crystal  space group  system  theory  γ_surf [J m⁻²]
pyrite-type NiAs2(100) surface  Pa-3  without spin polarization  r²SCAN  0.84